the dissociative attachment of a free electron to CaI2 (gas phase, products CaI⁻ and I) was studied in ωB97M-V//ωB97X-D3(BJ) (remark: not checked against measurements), where its thermochemical threshold at 0 K equals 2.30 eV.
The reaction [C4H10O3Si]H* + Hf(NMe2)4 → [C4H10O3Si]Hf(NMe2)3* + HNMe2 (Hf(NMe2)4 = tetrakis(dimethylamido)hafnium) at a full inhibitor layer of butyltrihydroxysilane (bound by Si(nBu)(OH)3 + NH2* → SiC4H11O3* + NH3; 3.4 per nm²), less one molecule per cell, on a-Si3N4 surface bearing 4.3 NH2 groups and 4.3 NH groups per nm² (in-plane cell area 1.16 nm²) was studied in ωB97M-V//r2SCAN+rVV10 (remark: not checked against measurements; its edge-sharing tetrahedra may be unusually reactive; one patch of a glass that a learned potential made; the reference layer relaxed to a lower form; the slab has a lower form), where its adsorbed-product state energy with respect to the isolated reactants equals -2.14 eV.
Within r2SCAN+rVV10//rev-vdW-DF2, the reaction IrO(cod)* → Ir(cod)* + O* on Ir(211) (cod: 1,5-cyclooctadiene) (remark: the same calculation in rev-vdW-DF2 missed its lab check) is found to have a forward barrier Ea,fwd, referenced to the adsorbed reactant of 0.47 eV.
The reaction C11H19O2* + H2O → Hthd + OH* at a full inhibitor layer of 2,2,6,6-tetramethyl-3,5-heptanedione (enol) (bound by Hthd → C11H19O2* + ½ H2; 1.3 per nm²) on pristine W(110) (in-plane cell area 1.48 nm²) was studied in r2SCAN+rVV10 (remark: this method missed its lab check on layers' densities and losses; a higher saddle may lie on the way), where its reaction barrier from the adsorbed state equals 0.61 eV and its transition-state energy referenced to the reactants at infinite separation equals -0.05 eV.
An O atom (neighbours Zn at 1.98 Å (which has 4 O), Zn at 2.00 Å (5 O), In at 2.07 Å (5 O), In at 2.29 Å (4 O); 2.69 Å from the defect) at interstitial H (charge -1; as H on metal; nearest metals In at 1.8 Å, In at 2.9 Å, Zn at 3.3 Å, In at 3.4 Å and Zn at 3.5 Å) in low-density amorphous structure of InGaZnO4 at 5.24 grams per cubic centimetre was studied in r²SCAN (remark: not checked against measurements; a learned potential made the glass; usually not the lowest form at this charge; without the cell's charged background, about 0.2 eV higher per unit of positive charge; with the core hole its sign may differ), where its initial-state O 1s binding energy relative to the average for oxygen in the defect-free film equals -0.26 eV and its initial-state O 1s core-level binding energy shift relative to the same atom in the defect-free structure equals -0.75 eV.
A full inhibitor layer of pyrrole (bound by pyrrole + OH* → C4H4N* + H2O) on amorphous Al2O3 with 7.2×10¹⁴ OH/cm² (A = 1.11 nm², θ = 2.7 molecules nm⁻²) was studied in r2SCAN+rVV10 (remark: one patch of a glass that a learned potential made; sensitive to the site; the slab has a lower form; this layer may not form), where its highest occupied state of the slab referenced to the vacuum level equals -5.52 eV and its LUMO energy of the slab relative to the vacuum level equals -2.77 eV.
Within r2SCAN+rVV10, the reaction Si-O + HF → Si-F + H-O of one molecule with one Si-O bond in a-Hf2Si2O5N2 (at one 1.59 Å bond picked as typical, with the attacked Si bonded to 2 O and 2 N, and the leaving O to 1 Si and 1 Hf at an angle of 171° to the bond) (remark: this method missed its lab check on reaction energies; a learned potential made the glass; other bonds change too; the search is unsure in glasses with a metal; the attacked bond doesn't fully break) is found to have a change in Gibbs free energy on reaction at 1 bar per gaseous species and 25 °C of 0.05 eV, a change in Gibbs free energy on reaction at 1 bar per gaseous species and 400 °C of 0.64 eV and a change in Gibbs free energy on reaction at 1 bar per gaseous species and 900 °C of 1.40 eV.
An ordered monolayer of the carboxylic acid C13H23F3O2 (R-COOH → RCOO* + H*, R = 12,12,12-trifluorododecyl, H* on a surface anion) on bare monoclinic HfO2(-111) (4.58 molecules per nm², 2 per cell) was studied in r2SCAN+rVV10 on rev-vdW-DF2 geometries (remark: not checked against measurements), where its grafting energy per molecule from the vapour onto the ungrafted surface (favourable when negative) equals -3.07 eV.
N(CH3)2 adsorbed at the Al-terminated γ-TiAl(110) surface was studied in optB88-vdW//rev-vdW-DF2 (remark: the same calculation in rev-vdW-DF2 missed its lab check), where its formation energy referenced to gas-phase CH4, NH3 and H2 equals 0.82 eV.
Within r2SCAN-D4//ωB97X-D3(BJ), the gas-phase dissociative ionization e⁻ + As(OMe) → As⁺ + OCH3 + 2 e⁻ (remark: not checked against measurements; an atom's spin-orbit lowering may be too small) is found to have a thermochemical threshold at 0 K of 12.62 eV.
Within harmonic transition-state theory on optB88-vdW//rev-vdW-DF2, the reaction cyclo[CH(O)CH2CH2CHCHCH2CH2CH]* → cod* + O* on Cu(111) (cod: 1,5-cyclooctadiene) (remark: the same calculation in rev-vdW-DF2 missed its lab check on barriers) is found to have a 200 °C forward rate constant, log10(k/s⁻¹) of 6.3, a 300 °C forward rate constant, log10(k/s⁻¹) of 7.5, a 400 °C forward rate constant, log10(k/s⁻¹) of 8.4 and a log10(k_rev/s⁻¹) at 300 °C, per site at unit coverages of 4.9.
A C atom (in C4H10Ga; bonded to 2 H, C and Ga, and to Mo of the surface) of reacted GaEt3 (split into C4H10Ga (on Mo) and C2H5 (on Mo)) on bare Mo(110) surface (0.89 nm⁻² coverage) was studied in RPBE ΔSCF on r2SCAN+rVV10 geometries (remark: not checked against measurements; other products may be lower), where its core-level C 1s binding-energy shift (relative to C bonded to 2 H, C and Ga in gaseous GaEt3, after adding the adsorbate-free surface's work function) equals -1.26 eV.
Within r2SCAN (VASP), the Li interstitial at an extrinsic (111) SF in Si [No. 227] (charge state +1, relative to its most stable bulk site) (remark: not checked against measurements) is found to have a site energy at 0.4 Å from the fault center with 4 Si neighbors of -0.026 eV, a site energy at 3.2 Å from the fault center with 6 Si neighbors of -0.136 eV, a site energy at 5.9 Å from the fault center with 4 Si neighbors of -0.015 eV and a site energy at 15.3 Å from the fault center with 4 Si neighbors of 0.000 eV.
Within ωB97M-V//ωB97X-D3(BJ), the gas-phase dissociation SbEtCl2⁺ → SbEtCl + Cl⁺ (remark: not checked against measurements) is found to have a dissociation energy at 0 K of 7.40 eV.
Sn(SiH3)3(g) dissociating to Sn(SiH3)2(g) and SiH3(g) was studied in CCSD(T)//ωB97X-D3(BJ) (remark: not checked against measurements), where its dissociation energy at 0 K equals 1.95 eV.
Ti(NH3)Cl4* → Ti(HCl)(NH2)Cl3* on N/Ti-terminated TiN(100) was studied in rev-vdW-DF2 (remark: this method puts whole depositions too far uphill), where its reaction energy with each species adsorbed separately equals 1.38 eV.